DFT results

| formula | space group | case | functional | remark | result |
|---|---|---|---|---|---|
| La₃Au₃Sb₄ | I-43d | Zn substitutional on Au, site fraction 1/12 | SevenNet-0 (machine-learned potential) | - | substitution energy E_sub 0.58 eV |
| Ta₄Ir₄Al₇Pb | Fmm2 | pair in the close arrangement | DFT (PBEsol) | - | mean density of states in a window of roughly ±0.4 eV centred on E_F 0.364 states/eV per atom |
| TiCoGe | Pnma | - | DFT (PBEsol) | - | volume 13.4 Å³ per atom |
| LiO3 | Imm2 | (010) surface, 7.5 Å film | TASK | - | calculated VBM–CBM gap 0.00 eV |
| VCrMnSi | F-43m | (110) surface plane, film 6.0 angstroms in thickness | DFT (r2SCAN) | doubtful | mean nearest-neighbor separation 2.469 Å; extent of the slab's atomic coordinates along the surface normal 4.242 Å; shortest interatomic distance 2.459 Å |
| Cu3PS4 | P-43m | neutral S-on-Cu antisite, 32-atom cell, from the pure elements | PET-OMat-S (machine-learned potential) | - | defect formation energy 2.02 eV |
| In₂GaP₃ | C2/m | - | hybrid DFT (HSE06) | - | volume 19.3 Å³ per atom |
| Hf₃ZrO₈ | I-42m | Bi substitutional on Zr, site fraction 1/5 | DFT (r2SCAN) | - | substitution energy E_sub 8.81 eV |
| Pb₆S₂Se₃Te | P-1 | neutral Se vacancy (site 2 of 2), relative to the pure elements, supercell of 36 atoms | BEEF-vdW | doubtful: it includes the strain energy of another functional's geometry | defect formation energy 2.14 eV |
| Zr₂VFe₃ | R-3m | W substitutional on Zr, site fraction 1/8 | DFT (LDA) | - | mean density of states in a window of roughly ±0.4 eV centred on E_F 1.264 states/eV per atom; spin polarisation near the Fermi level -12.59 %; total spin moment per cell 11.54 μB; largest local magnetic moment (spin contribution) 1.247 μB |
| scheelite-type BaMoO4 | I41/a | Na substituting for Ba, 1 in 4 | mTASK | - | total spin moment per cell 1.007 μB; largest local magnetic moment (spin contribution) 0.143 μB |
| MgSn₅Te₆ | C2/m | (010) surface plane, film 19.8 angstroms in thickness | rVV10 | - | electron affinity χ 4.34 eV |
| V15Co | Cmmm | neutral V vacancy (site 2 of 7), 32-atom cell, Co-rich | SOGGA | doubtful: it includes the strain energy of another functional's geometry | defect formation energy 3.23 eV |
| Al₃Sc₆InGa₂N₁₂ | P-1 | - | r²SCAN+rVV10 | doubtful: it includes the strain energy of another functional's geometry | mixing energy relative to AlSc₂InN₄ and AlSc₂GaN₄ in the P2/m structure 7.260 meV per atom |
| ε-Ti2N | P42/mnm | (101) surface, 5.1 Å film | hybrid DFT (HSE06) | - | E_vac − E_F 2.88 eV |
| CaVB₄ | P6/mmm | neutral B vacancy, 24-atom host supercell | revTPSS | - | mean density of states in a window of roughly ±0.4 eV centred on E_F 0.374 states/eV per atom |